r2SCAN on an unrelaxed geometry taken from a crystal predicts that gaseous Cr(C7H5F3)(C7H5N) (C7H5F3 has SMILES FC(F)(F)c1ccccc1, C7H5N has SMILES N#Cc1ccccc1) (corresponding to the crystal of space group P21/c with a primitive cell of 4 formula units) has a S = 1 state energy relative to S = 0 of 138 kJ/mol and a S = 2 state energy relative to S = 0 of 354 kJ/mol.

r2SCAN+rVV10//rev-vdW-DF2 predicts that the reaction Hf(NH2)F* → Hf(NH2)* + F* on Hf/N-terminated HfN(100) (remark: the same calculation in rev-vdW-DF2 missed its lab check) has an activation barrier relative to the adsorbed reactant of 1.71 eV.

a mean-field microkinetic model on rev-vdW-DF2 (worse than guessing on published processes) gives thermal ALD growth of CoSi₂ on the Co/Si-terminated (110) surface of CoSi₂ from cobalt N,N'-dimethylacetamidinate, Co(Me-amd)2, followed by SiH₂Cl₂ (doses: 10 Pa for 2 s then 100 Pa for 10 s, with 5 s purges, Me-amd: N,N'-dimethylacetamidinate) (remark: this model missed its lab check; the model has no sink for the precursor's carbon, so any that stays limits growth; some by-products' volatility is assumed; saturation is unsure, as dense layers rebuild the surface; no growth of CoSi2, with solid C favoured; that may be false, as this functional puts deposition too far uphill; not yet steady) a net growth per cycle of cobalt at a deposition temperature of 200 °C of 0.016 atoms/nm² and a net growth per cycle of silicon at a deposition temperature of 200 °C of 0.032 atoms/nm².

HSE06 on r2SCAN geometries predicts that an O atom (bonded to 2 In and 2 Zn; 3.47 Å from the defect) at an O vacancy holding one H (charge -1; as H on metal; the missing O was bonded to 2 In and 2 Zn; nearest metals Zn at 1.7 Å, Zn at 2.0 Å, In at 2.3 Å, In at 2.4 Å and Ga at 3.5 Å) in amorphous In-Ga-Zn oxide (In:Ga:Zn = 5:1:3) (remark: such values missed their lab check; a learned potential made the glass; it may ionize in a larger cell; metals trap two of the electrons, and in HSE06 such forms are almost never as stable as charge +1) has a ¹⁷O quadrupolar coupling constant C_Q of -2.55 MHz.

rev-vdW-DF2//r2SCAN+rVV10 predicts that the reaction Si-H* + GaMe3 → Si-Me* + GaHMe2 (ligand's swap with surface hydrogen) on Si(100)-(2×1), with one H on each dimer atom (1.18 nm² cell) (remark: not checked against measurements) has a forward barrier from the adsorbed state of 1.06 eV, a transition-state energy relative to the separated reactants of 0.62 eV, a back-reaction barrier from the surface-bound products of 1.11 eV and an effective activation barrier E_eff (maximum height of any state above any preceding state, desorption included) of 1.06 eV.

GGA-PBEsol gives the band of the rock of CH3 bonded to C (mixed with the skeletal bend at Mo bonded to four N; the 4th highest in wavenumber of 4 such; one mode per cell) at the reacting site after the step N-H* + Mo(NtBu)2(NMe2)2 → N-Mo(NtBu)2(NMe2)* + HNMe2 on NH₂/NH-terminated β-Si₃N₄(0001) (6.0 NH₂ nm⁻², 6.0 NH nm⁻²) (cell area 1.5 nm²) (remark: not checked against measurements; the product may have lower forms; less sure, as it couples to atoms that were held) an IR intensity per cell from the dynamic dipole normal to the surface of 0.0 km/mol.

r²SCAN predicts that a Ga atom (bonded to 4 O at 1.83 to 1.97 Å) in In-Ga-O in the amorphous phase (In:Ga at. ratio 1:5) (defect-free quenched configuration #7) (remark: such values missed their lab check; a learned potential made the glass; the sign means little, as η is near 1) has a ⁷¹Ga QCC (C_Q) of 12.9 MHz and a η (EFG) of 0.93.

optB88-vdW on rev-vdW-DF2 geometries predicts that an ordered monolayer of the phosphonic acid C11H25O4P (R-PO(OH)2 → RPO3H* + ½ H2, R = 11-hydroxyundecyl) on bare NiAl(110) (3.46 molecules per nm², 2 per cell) (remark: not checked against measurements; noisy by about 0.05 eV) has a work function of the bare surface of 4.90 eV.